Calculated properties

## orthorhombic Y2GaSnGe (Pmmn)
DFT (r2SCAN) results
mean atomic volume: 23.2 Å³/atom

## Er5Ir4Si10 (P4/mbm)
DFT (r2SCAN) results
mean atomic volume: 17.5 Å³/atom